Calculated properties

At the SCAN level, Tl2Ba2CuO6 (I4/mmm) (+3% biaxial strain in the (100) plane, other dimensions held) (remark: doubtful) shows a DOS near EF (about ±0.4 eV) of 0.100 states/eV per atom.
According to PBE, Ta3Nb4N7 (I4/mmm) ((001) in-plane biaxial strain of -2%) has a DOS near EF (about ±0.4 eV) of 0.446 states/eV per atom, a strain energy of 19.27 meV per atom and an average in-plane normal stress (+ tensile, − compressive) of -15.18 GPa.
At the LDA level, HfZrTa2Te8 (P2/m) shows a DOS near EF (about ±0.4 eV) of 0.478 states/eV per atom.
At the PBEsol level, MgMnCo2Ag2 (P21/m) (-0.75% uniaxial strain along [001]) shows a DOS near EF (about ±0.4 eV) of 0.955 states/eV per atom, a spin polarization around the Fermi energy of -16.78 %, a maximum local spin moment of 2.696 μ_B, a strain energy of 0.155 meV per atom and an axial stress under uniaxial loading (tensile positive) of -0.450 GPa.